DFT results

a-InGaZnO4 with interstitial O, site hosting a peroxo group at defect charge 0, one O having Zn and In neighbors at 1.94 and 2.19 Å respectively, its partner three In at 2.16, 2.20 and 2.30 Å by DD-PBE0 (remark: a learned potential made the glass; not checked against measurements, and a related check on crystals missed; a single hole may be bound too weakly; one site in one model) → charge-state transition level (-/0) under the CBM 0.85 eV, charge-state transition level (2-/-) under the CBM 1.41 eV, charge-state transition level (-/0) referenced to the VBM 2.68 eV, charge-state transition level (2-/-) referenced to the VBM 2.12 eV